Computed values

Task: estimate the r2SCAN+rVV10 result for CaSb4Te7 (P-3m1).
Answer: hole eff. mass (ab plane) 0.17 m0 and mh* (∥ c) 0.57 m0